First-principles data

LaY₂In₃Te₆ (space group C2/m) / r2SCAN+rVV10 / bulk over shear modulus: 1.61 / longitudinal sound speed: 3.22 km/s / transverse sound speed: 1.88 km/s / mean sound speed: 2.08 km/s / Debye temperature: 191 K / minimum lattice thermal conductivity: 0.37 W/(m K)
Nb₄AuC₂ (space group Cmcm) / DFT (r2SCAN) / states at the Fermi level: 0.41 per eV per atom
CsLiPaCl₆ (space group P-31c) / hybrid DFT (HSE06) / calculated band gap: 3.46 eV
YPtGe (space group Pnma) / DFT (r2SCAN) / bulk modulus: 131 GPa